First-principles data

PBEsol run on RuIr2Co (I-4m2), Ag substituting for Ir (site 1 of 2), 1 in 16 (remark: doubtful) finished: density of states within about 0.4 eV of the Fermi level = 1.256 states/eV per atom, spin polarisation near the Fermi level = 0.36 %, net spin moment of the cell = 0.114 μB, largest spin moment on one atom = 0.686 μB
AM05 run on Ag2NiAu (Cmmm) finished: density of states within about 0.4 eV of the Fermi level = 0.969 states/eV per atom
r2SCAN run on Y4Pt6ZnPdCd4 (Cm) finished: density of states within about 0.4 eV of the Fermi level = 0.412 states/eV per atom, energy of mixing from Y2Pt3PdCd2 and Y2Pt3ZnCd2 in the P3m1 structure = -1.858 meV/atom
r2SCAN run on PtNi2CuAl4 (Pmmm), Fe_Ni (site 2 of 2), 1 in 8 finished: density of states within about 0.4 eV of the Fermi level = 0.322 states/eV per atom, spin polarisation near the Fermi level = -0.52 %, net spin moment of the cell = 1.363 μB, largest spin moment on one atom = 1.558 μB
PBEsol run on Ga8N3P3Sb2 (P1) finished: density of states within about 0.4 eV of the Fermi level = 0.126 states/eV per atom
SOGGA run on W2Rh3Zn (P4/mmm), neutral Zn_Rh (next to 4 Rh, 4 W and 4 Zn), 24-atom cell finished: density of states within about 0.4 eV of the Fermi level = 0.503 states/eV per atom
LDA run on Sr3MgAl8 (R3m), neutral Sr_Mg, 48-atom cell finished: density of states within about 0.4 eV of the Fermi level = 0.549 states/eV per atom
r2SCAN run on MoPd12Au3 (P4/mmm), Ni_Au (site 2 of 2), 1 in 6 finished: density of states within about 0.4 eV of the Fermi level = 0.991 states/eV per atom, spin polarisation near the Fermi level = -12.41 %, largest spin moment on one atom = 1.290 μB